Crystal	Symmetry	Method	Result
Cs₂KWF₆	R3̄m	r2SCAN+U	in-plane electron effective mass m*ab 0.49 m₀; electron effective mass along [001] 0.48 m₀
Fe₄Co	Fmmm	r2SCAN meta-GGA	ρ × λ (worst axis) 10.8 ×10⁻¹⁶ Ω m²; current spin polarisation P 61 %